According to vdW-DF-cx, monoclinic InAlSe<sub>3</sub> [Cm] has a hole conductivity effective mass (directional harmonic mean) of 0.567 m₀.

At the PBEsol+D3(BJ) level, ZnInAlO4 [Imma] (-4.5% uniaxial strain along [010], other dimensions held) (remark: doubtful) shows a hole conductivity effective mass (directional harmonic mean) of 1.737 m₀.

According to DFT (r2SCAN), zinc-blende aluminium nitride (remark: doubtful) has a hole conductivity effective mass (directional harmonic mean) of 0.682 m₀.

According to DFT-PBEsol, orthorhombic BaCaZr<sub>2</sub>O<sub>6</sub> [Amm2] (remark: doubtful) has a hole conductivity effective mass (directional harmonic mean) of 2.181 m₀.

According to DFT (LDA), rutile SnO2 [P42/mnm] (+1% biaxial strain in the (001) plane) has a hole conductivity effective mass (directional harmonic mean) of 1.440 m₀, an energy relative to the unstrained structure of 2.103 meV atom⁻¹ and a mean in-plane stress (negative in compression) of 2.715 GPa.

According to rev-vdW-DF2, trigonal GeBi<sub>3</sub>SbS<sub>7</sub> [P3m1] (-1% biaxial strain in the (0001) plane) has a hole conductivity effective mass (directional harmonic mean) of 0.420 m₀, an energy relative to the unstrained structure of 1.710 meV atom⁻¹ and a mean in-plane stress (negative in compression) of -1.046 GPa.

At the DFT-PBEsol level, rhombohedral lanthanum lutetium oxide [R-3c] (at 4 GPa) shows a hole conductivity effective mass (directional harmonic mean) of 0.919 m₀.

At the revPBE+D3(BJ) level, rhombohedral PbHgS<sub>2</sub> [R3m] shows a hole conductivity effective mass (directional harmonic mean) of 0.487 m₀.

At the vdW-DF-cx level, monoclinic InAl<sub>5</sub>N<sub>6</sub> [Cm] (+1.2% biaxial strain in the (100) plane) (remark: doubtful) shows a hole conductivity effective mass (directional harmonic mean) of 0.965 m₀.

At the DFT-PBE level, Sr3Zr2O7 [I4/mmm] shows a hole conductivity effective mass (directional harmonic mean) of 1.421 m₀.

At the SCAN level, hexagonal In<sub>2</sub>GaAlO<sub>6</sub> [P-6m2] (remark: doubtful) shows a hole conductivity effective mass (directional harmonic mean) of 1.905 m₀.

At the DFT (LDA) level, trigonal GaAlN<sub>2</sub> [P3m1] shows a hole conductivity effective mass (directional harmonic mean) of 0.626 m₀.